formula, space group, case, theory, remark, result
Cl solute at the 52.2° asymmetric Σ75 (3 -4 0)/(2 -11 10) boundary in NiAl (CsCl structure), -, "lowest arrangement found, 3.25 solute atoms per nm²", PBEsol, "not checked against measurements; the solute changed the boundary's structure; counted from an added atom in the bulk, though it's lower there on a host's site; a lower structure may exist", segregation energy from an interstitial site in bulk NiAl (negative if bound) (mean per solute atom) -5.17 eV
OH-functionalized amorphous SiO2 at 4.1 OH/nm², -, "etch step (*O)Si(OH)3 + H2O(g) + NH3(g) → *OH + NH3(g) + Si(OH)4(g) (H2O breaking the last Si-O back bond, with NH3 as the proton's relay; once the site has reacted with 2 H2O), Si site, reactant r(Si-O) = 1.60, 1.61, 1.63, 1.64 Å, rupture of the 1.63 Å bond, A_cell = 1.45 nm²", r²SCAN+rVV10, "one patch of a glass that a learned potential made; one site of one small amorphous model; the reference surface relaxed to a lower form; the surface is metastable, as it has a lower form", "highest occupied level of the slab (before the step, relative to vacuum) -8.30 eV; lowest unoccupied level of the slab (before the step, relative to vacuum) -1.96 eV; highest occupied level of the slab (after the step, with any gaseous product gone, relative to vacuum) -8.41 eV; lowest unoccupied level of the slab (after the step, with any gaseous product gone, relative to vacuum) -2.19 eV"
reaction Co(Me-amd)2(g) → Co(s) + 7/2 C(s) + 2 N2(g) + 9/2 CH4(g), -, "Me-amd: N,N'-dimethylacetamidinate", r²SCAN+rVV10//rev-vdW-DF2, "this method missed its lab check, putting depositions too far uphill", electronic reaction energy -3.80 eV; reaction free energy with each gas at 1 bar (200 °C) -7.48 eV; reaction free energy with each gas at 1 bar (300 °C) -8.15 eV; reaction free energy with each gas at 1 bar (400 °C) -8.80 eV
"near-interface V_O, SiO2 on Si-strained Si0.5Ge0.5(001)", -, "0.9 Å into the Si0.5Ge0.5 from interface 1, total charge 0, reaction: Si-Si + HF → Si-F + H-Si", r²SCAN + transition-state theory with a kT/h prefactor, one path at one site in one model; the reactants have a lower arrangement; not checked against measurements, log10 of the zero-point-corrected forward rate per second (at 125 °C) 4.4; log10 of the zero-point-corrected forward rate per second (at 400 °C) 8.1
TiSi2, #63, "vacancy-mediated migration of iron, replacing titanium, paired with a titanium vacancy, with a < c < b", RPBE on r²SCAN geometries, the same calculation in r2SCAN missed its lab check; an upper bound, activation energy of diffusion at a fixed vacancy concentration 3.59 eV
a-InGaZnO (In:Ga:Zn = 2:3:1), -, "Ga atom (bonded to 5 O at 1.90 to 2.00 Å), no defects, quench #4", r²SCAN with semicore states, such values missed their lab check; a learned potential made the glass, quadrupole coupling C_Q of ⁷¹Ga -17.0 MHz
"HfO2(-111) (monoclinic, fluorinated surface, 18.3 F/nm²)", -, "ligand transfer F* + SiCl(CH3)3 → Cl* + SiF(CH3)3, which hands Cl to a top Hf atom (originally bonded to 5 F and 3 O), in-plane supercell area: 1.31 nm2", RPBE//r²SCAN+rVV10, "r2SCAN+rVV10 missed its lab check on barriers; a lower path may exist; a surface atom is also pulled from its site; the starting site has a lower form; the surface is metastable, as it has a lower form", "activation barrier (from the adsorbed state) 1.76 eV; transition-state energy (relative to the separated reactants) 2.12 eV; reverse barrier (from the adsorbed products) 1.60 eV; overall barrier (largest rise from any state to a later one, desorption included) 2.12 eV"
elementary step Ni(cyclo[CCHCHCHCH])(NO)(ads) → Ni(NO)(ads) + cyclo[CCHCHCHCH](ads) on the Ni(111) surface, -, -, harmonic transition-state theory on RPBE//rev-vdW-DF2, "a ligand is bound by another atom than usual; an adsorbate's ring lies on the surface, and has nearly left its metal; close to its periodic image, so may depend on the cell's size", log10 of the forward rate constant in s⁻¹ (200 °C) 0.5; log10 of the forward rate constant in s⁻¹ (300 °C) 2.6; log10 of the forward rate constant in s⁻¹ (400 °C) 4.1
a-InGaZnO (In:Ga:Zn = 3:2:1), -, "O atom (bonded to 3 Ga at 1.87 to 1.90 Å), no defects, quench #7", r²SCAN with semicore states, such values missed their lab check; a learned potential made the glass, quadrupole coupling C_Q of ¹⁷O 4.63 MHz
zinc-blende CdTe, F-43m, "interstitial Te, charge 0", r²SCAN, -, Bader charge of Te (mean over 2 atoms 1.4 Å from the defect's centre) -0.37 e; Bader charge of Cd (mean over 2 atoms 3.0 Å from the defect's centre) 0.62 e; Bader charge of Cd (mean over 2 atoms 3.5 Å from the defect's centre) 0.57 e; Bader charge of Te (mean over 2 atoms 4.4 Å from the defect's centre) -0.57 e; Bader charge of Te (mean over 2 atoms 4.7 Å from the defect's centre) -0.59 e; Bader charge of Te (mean over 2 atoms 4.8 Å from the defect's centre) -0.60 e
"B(CH3)3 + NH2 → B(CH2)(CH3)2 + NH3 (abstraction, gas phase)", -, -, r²SCAN-D4//ωB97X-D3(BJ), -, reaction enthalpy at 298 K -44.0 kJ/mol
amorphous In2O3, -, "In atom (neighbours O at 2.06, 2.08 and 2.14 Å; H at 1.82 Å; nearest metal In at 3.33 Å; 1.82 Å from the defect) at an O vacancy holding two H (charge 0; as two H on metals; the missing O was bonded to 3 In; nearest metals In at 2.2 Å, In at 2.3 Å, In at 2.4 Å, In at 3.2 Å and In at 3.2 Å)", HSE06 ΔSCF on r²SCAN geometries, not checked against measurements; a learned potential made the glass, core-level In 3d binding-energy shift (relative to its element's mean in the defect-free film) 0.22 eV
beta-Si3N4, -, "hafnium–hafnium complex (Hf_{Si}–Hf_{Si}), net charge 0 e", r²SCAN, such values missed their lab check, initial-state N 1s binding-energy shift from the perfect crystal (one atom 4.1 Å from the defect's centre) 0.77 eV; initial-state Si 2p binding-energy shift from the perfect crystal (one atom 4.2 Å from the defect's centre) -0.09 eV
uncoated ZrN(100) substrate, -, "ordered monolayer of the carboxylic acid C7H6O2 (R-COOH → RCOO* + ½ H2, R = phenyl), surface density 4.77 molecules per nm², 2 in each cell", rev-vdW-DF2, not checked against measurements, "reaction energy per molecule (from the uncoated surface and the gas, negative if favourable) -3.32 eV; reaction energy per area (from the uncoated surface and the gas, negative if favourable) -15.8 eV/nm²; work function of the uncoated surface 2.74 eV"
amorphous indium-zinc oxide (5:1 In:Zn), -, "Zn atom (bonded to 4 O at 1.90 to 2.11 Å), no defects, quench #6", LAK on r²SCAN geometries, such values missed their lab check; a learned potential made the glass, quadrupole coupling C_Q of ⁶⁷Zn 23.0 MHz
amorphous InGaZnO4 with 6.9 OH per nm², -, "band of the O-H stretch of OH bonded to Ga and In (one mode per cell) at the reacting site after the step O-SiH2(NEt2)* + H2O → O-SiH2(OH)* + HNEt2 (earlier: SiH2(NEt2)2 binds at O-H and loses NEt2 as HNEt2), 1.2 nm² cell", PBEsol, "one small patch, and a learned potential made the glass; the product may have lower forms", mean length of the stretching bonds 0.973 Å
gaseous NiF(dmap), -, name: (1-dimethylamino-2-propoxo)fluoronickel, G0W0@ωB97X-D3(BJ)//ωB97X-D3(BJ), not checked against measurements, "binding energy of occupied level 43 (counted from the highest, with levels of like energy grouped) 29.3 eV; binding energy of occupied level 44 (counted from the highest, with levels of like energy grouped) 30.0 eV; binding energy of occupied level 45 (counted from the highest, with levels of like energy grouped) 30.2 eV; binding energy of occupied level 46 (counted from the highest, with levels of like energy grouped) 33.5 eV"
amorphous Al2O3 on amorphous InGaZnO4, -, "O atom (bonded to 1 Ga at 1.91 Å, 1 Sn at 2.03 Å and 1 In at 2.14 Å; bonded to the added Sn; 1.5 Å into the amorphous InGaZnO4 from the interface) at Sn on Ga's site with added F (charge 0; 2.8 Å into the amorphous InGaZnO4 from the interface) in a stack", PBEsol ΔSCF on HSE06 geometries, atoms' shifts narrowly missed their lab check; one small model of the interface; includes a wider rearrangement of the stack, core-level O 1s binding-energy shift (relative to the same atom without the defect) 0.36 eV; initial-state part of the O 1s shift (relative to the same atom without the defect) 0.76 eV; final-state (screening) part of the O 1s shift (relative to the same atom without the defect) -0.40 eV
HfSiO4, #141, "manganese-for-hafnium substitution (Mn_{Hf}), total spin moment of 3 μB in the 0 charge state and 4 μB in the -1 charge state", r²SCAN, -, mass-weighted displacement ΔQ between the charge states (0/-1) 2.52 amu^½ Å; largest displacement of an atom between the charge states (0/-1) 0.24 Å
reaction Co(EtCp)2* → Co(cyclo[C(CHCH3)CHCHCHCH])(EtCp)* + H* on Si-terminated CoSi2(111) precovered with 4.7 I per nm², -, periodic surface cell of 1.49 square nanometres, RPBE//rev-vdW-DF2, -, "energy of the transition state relative to the gas-phase reactant 1.42 eV; energy of the transition state less that on the clean surface, both relative to the gas 0.40 eV"
otherwise clean GaAs(110), -, "reaction AsH3(g) + CH3* → AsH2* + CH4(g) (exchange with a surface group; the molecule's H atom bonds to the surface group's C atom, and the rest of the molecule stays on the surface) at a surface Ga atom, a neighbouring As bears H, 1.35 nm² cell", r²SCAN+rVV10, -, zero-point correction to the activation barrier (from the adsorbed state) -0.07 eV
clean (11-20) AlN, -, "neutral As atom on N's site, computational cell spanning 1.07 nm^2", HSE06-D3(BJ)//r²SCAN+rVV10, r2SCAN+rVV10 missed its lab check, segregation energy from the fifth atomic layer to the top atomic layer (negative if favourable) -4.18 eV; segregation energy from the fifth atomic layer to the second atomic layer (negative if favourable) -0.66 eV; segregation energy from the fifth atomic layer to the third atomic layer (negative if favourable) -0.44 eV; segregation energy from the fifth atomic layer to the fourth atomic layer (negative if favourable) -0.05 eV
the reaction Ti(N(CH3)2)2Cl2* → Ti(N(CH3)2)Cl2* + N(CH3)2* on Al-terminated γ-TiAl(110) precovered with 7.3 Cl per nm², -, 1.37 nm² cell, harmonic transition-state theory on optB88-vdW//rev-vdW-DF2, "the same calculation in rev-vdW-DF2 missed its lab check on clean surfaces' barriers; the surface itself rearranges; the layer rearranges into a lower form than its reference; the layer has a lower arrangement that the search missed; counts from the reactant's rearranged layer; the top may be too high, as its layer is in a higher form than the reactant's; the search may have missed a lower arrangement of the layer; may include a further rebuilding of the surface; the layer is metastable; may be too fast, as any rise to the separated fragments isn't counted", log10 of the forward rate constant in s⁻¹ (200 °C) -1.3; log10 of the forward rate constant in s⁻¹ (300 °C) 0.5; log10 of the forward rate constant in s⁻¹ (400 °C) 1.8
cyclo[C(CH)CCHCHCH] adsorbed on Si-terminated PtSi(011) (axes b < a < c) precovered with 15.8 Si per nm², -, 1.58 nm² cell, optB88-vdW//rev-vdW-DF2, the same calculation in rev-vdW-DF2 missed its lab check on clean surfaces; the surface itself rearranges; the search may have missed a lower arrangement of the layer, formation energy (against CH4(g) and H2(g)) 6.57 eV; change in adsorption energy from the clean surface (positive if weaker) 0.03 eV
niobium substituted on the hafnium site at the 180° domain wall on (100) in ferroelectric Pca2_1 HfO2, -, "reversed tetragonal distortion with in-register polar layers, q = +1, site (0, 0, 0) of the nonpolar parent cell, 51 Å² of wall per defect, wall motion via oxygen crossing the cation plane", LDA on r²SCAN+rVV10 geometries, not checked against measurements, barrier for the same area of wall without the defect 0.124 eV
sapphire (Al2O3), -, "germanium–germanium complex (Ge_{Al}–Ge_{Al}), charge +1, spin 1/2, about C3 symmetry, nucleus: O with 4 Al at 1.85 to 1.98 Å, 4.14 Å from the atom with the most spin, mean of 3 alike", DD-PBE0 on HSE06 geometries, this charge is never the stable one, isotropic ¹⁷O hyperfine coupling a -4.19 MHz; axial ¹⁷O hyperfine coupling b (A∥ = a + 2b) -0.69 MHz; quadrupole coupling eQVzz/h of ¹⁷O 2.24 MHz; net spin on the atom (in its Voronoi cell) 0.004 electrons
amorphous In-Ga oxide (In:Ga = 1:1), -, "O atom (bonded to 1 In and 2 Ga; 2.02 Å from the defect) at interstitial H (charge +1; as a hydroxyl; nearest metals In at 2.5 Å, Ga at 2.7 Å, In at 2.7 Å, In at 2.8 Å and Ga at 2.9 Å)", r²SCAN, "not checked against measurements; a learned potential made the glass; without the cell's charged background, about 0.2 eV higher per unit of positive charge; with the core hole its sign may differ", initial-state O 1s binding-energy shift (relative to its element's mean in the defect-free film) -0.07 eV; initial-state O 1s binding-energy shift (relative to the same atom without the defect) 0.26 eV
amorphous gallium-zinc oxide (1:1 Ga:Zn), -, "Zn atom (bonded to 4 O; 3.44 Å from the defect) at interstitial H (charge -1; as H on metal; nearest metals Zn at 1.7 Å, Zn at 1.7 Å, Ga at 2.6 Å, Ga at 3.0 Å and Zn at 3.4 Å)", r²SCAN, such values missed their lab check; a learned potential made the glass; the structure isn't a minimum in HSE06; usually not the lowest form at this charge, quadrupole coupling C_Q of ⁶⁷Zn 20.9 MHz; field-gradient asymmetry η 0.48
Ag at the Σ3 (112)[1-10] symmetric tilt grain boundary in fcc Ir, -, "substituting for Ir, 2.76 solute atoms per nm²", r²SCAN, -, "shortest Ag-Ir distance 2.70 Å; Bader charge of the Ag solute 0.23 e; expansion normal to the boundary, relative to the clean one 0.05 Å"
"freestanding Hf0.5Zr0.5O2 membrane with (100) faces and 5 cation layers, derived from the centrosymmetric Pbcn polymorph", -, "indices defined for lattice constants 4.9, 5.7, 5.2 Å, hafnium and zirconium occupying alternate planes, nothing adsorbed", r²SCAN on r²SCAN+rVV10 geometries, not checked against measurements; it may have no barrier to the lower form; only metastable, surface energy (mean of both faces) 2.04 J/m2; energy relative to the bulk monoclinic (P21/c) phase 860.9 meV per cation; magnitude of the difference between its faces' vacuum levels 0.00 eV
amorphous indium-zinc oxide (2:1 In:Zn), -, "O atom (neighbours Zn at 1.92 Å (which has 3 O), In at 2.06 Å (6 O), In at 2.09 Å (4 O); 2.63 Å from the defect) at an O vacancy (charge +2; the missing O was bonded to 3 In; nearest metals In at 2.4 Å, In at 2.5 Å, Zn at 2.8 Å, In at 3.2 Å and In at 3.4 Å)", LAK on r²SCAN geometries, "such values missed their lab check; a learned potential made the glass; the sign means little, as η is near 1", quadrupole coupling C_Q of ¹⁷O -5.48 MHz; field-gradient asymmetry η 0.99
N2 adsorbed on bare Ta(110), -, "coverage 0.81 per nm², intact", RPBE, -, shortest bond from adsorbate N to surface Ta 2.08 Å